DFT results

* Na2NiCoAs2 (P-4m2), -2.25% biaxial strain in the (110) plane: PBE out-of-plane strain normal to (110) 1.405 %